Computed values

compound	space group	system	method	volume [Å³ per atom]
Mn-Co compound MnCo7	Fm-3m, #225	-1% biaxial strain in the (001) plane	MEAM (force field)	11.0